{"compound": "1T-lithium vanadium disulfide", "method": "SCAN", "DOS within ~0.2 eV of E_F [states/eV per atom]": 0.407, "average band velocity magnitude at E_F [10⁵ m/s]": 3.144}
{"compound": "TaNbC₂", "space_group": "P4/mmm", "method": "GGA-PBE", "DOS within ~0.2 eV of E_F [states/eV per atom]": 0.338, "average band velocity magnitude at E_F [10⁵ m/s]": 8.484, "intraband plasma frequency ω_p (isotropic average) [eV]": 7.658, "Drude ħω_p (ab-plane component) [eV]": 7.619, "free-carrier plasma energy in the c direction [eV]": 7.736, "ρ_0λ averaged over transport directions [10⁻¹⁶ Ω m²]": 7.274}
{"compound": "VMoC₂", "space_group": "P4/mmm", "system": "biaxial ε_∥ = +0.75%, (110) plane", "method": "GGA-PBEsol", "DOS within ~0.2 eV of E_F [states/eV per atom]": 0.578, "average band velocity magnitude at E_F [10⁵ m/s]": 5.212}
{"compound": "distrontium copper trioxide", "space_group": "Immm", "system": "[010] axis strained uniaxially by +0.75%", "method": "GGA-PBEsol", "DOS within ~0.2 eV of E_F [states/eV per atom]": 0.117, "E_strain [meV atom⁻¹]": 0.466, "tension-positive uniaxial stress [GPa]": 1.356}
{"compound": "Co₂PdNiGe₄", "space_group": "Pm", "system": "+1.5% (001) biaxial strain, out-of-plane dimension fixed", "method": "r²SCAN", "DOS within ~0.2 eV of E_F [states/eV per atom]": 0.390}
{"compound": "TaPtSi₄", "space_group": "Amm2", "method": "RPBE", "DOS within ~0.2 eV of E_F [states/eV per atom]": 0.443}
{"compound": "AgTaAs2", "space_group": "R-3m", "method": "GGA-PBE", "DOS within ~0.2 eV of E_F [states/eV per atom]": 0.366, "average band velocity magnitude at E_F [10⁵ m/s]": 4.181}
{"compound": "Ga₄P₃N", "space_group": "P-43m", "method": "PBE+D2", "remark": "doubtful", "DOS within ~0.2 eV of E_F [states/eV per atom]": 0.021}
{"compound": "Li7Mg", "space_group": "P-6m2", "system": "+0.8% biaxial strain in the (0001) plane", "method": "r²SCAN", "DOS within ~0.2 eV of E_F [states/eV per atom]": 0.462}
{"compound": "AuPb₂", "space_group": "I4/mcm", "method": "GGA-PBE", "DOS within ~0.2 eV of E_F [states/eV per atom]": 0.391}
{"compound": "Li2I3", "space_group": "R-3c", "system": "at 8 GPa", "method": "AM05", "DOS within ~0.2 eV of E_F [states/eV per atom]": 0.516}
{"compound": "Ag₄GeSiSb₄", "space_group": "Amm2", "method": "r²SCAN", "DOS within ~0.2 eV of E_F [states/eV per atom]": 0.313}